Calculated properties

| Formula | System | Method | Remark | Result |
|---|---|---|---|---|
| (101) surface of α-cristobalite SiO2 with 4.9 Q³ silanols/nm² | band of the O-C stretch of CH3 bonded to O (the 2nd highest in wavenumber of 3 such; one mode per cell) at the reacting site before the step O-Hf(OMe)3* → O-HfH(OMe)2* + H2C=O (earlier: Hf(OMe)4 monomer binds at O-H and loses OMe as MeOH), slab model with a cell area of 1.6 nm² | rev-vdW-DF2 | such values missed their lab check in r2SCAN+rVV10 | harmonic normal-mode frequency 1075 cm⁻¹ |
| aminated monoclinic-phase HfO2(001) surface with 3.8 nm⁻² bridging NH2 plus 3.8 nm⁻² bridging OH | band of the rock of NH2 bonded to two Hf (2 modes per cell) at the reacting site before the step N-H* + MoO2Cl2 → N-MoO2Cl* + HCl, slab model with a cell area of 1.1 nm² | rev-vdW-DF2 | such values missed their lab check in r2SCAN+rVV10 | harmonic band position averaged over modes with intensities as weights 574 cm⁻¹ |
| amorphous InGaZnO4 with 6.9 OH per nm² | band of the O-H stretch of OH bonded to Ga (2 modes per cell) at the reacting site before the step O-H* + O-AlCl2* → (O)2AlCl* + HCl (earlier: AlCl3 monomer binds at O-H and loses Cl as HCl), 1.2 nm² cell | r2SCAN+rVV10 | such values missed their lab check in r2SCAN+rVV10; one small patch, and a learned potential made the glass; other bonds also changed, which the equation doesn't show | harmonic band position averaged over modes with intensities as weights 3806 cm⁻¹; anharmonic frequency (Morse estimate) 3620 cm⁻¹; harmonic frequency with H replaced by D 2771 cm⁻¹ |
| H/Si(100)-(2×1) at 1 ML coverage (one H on each dimerized Si) | band of the bend of SiH bonded to three Si (10 modes per cell) at the reacting site before the step Si-H* + MoOCl4 → Si-MoOCl3* + HCl, slab model with a cell area of 1.2 nm² | DFT (PBEsol) | - | harmonic band position averaged over modes with intensities as weights 583 cm⁻¹ |